Calculated properties

| compound | space group | theory | result |
|---|---|---|---|
| Ge₂Si | I4₁/amd | GFN1-xTB (tight binding) | volume 23.6 Å³ per atom |
| Cd2SiGePAs3 | P1 | PET-OMat-S (machine-learned potential) | lowest optical phonon frequency at Γ (imaginary shown as negative) 48.45 cm^-1 |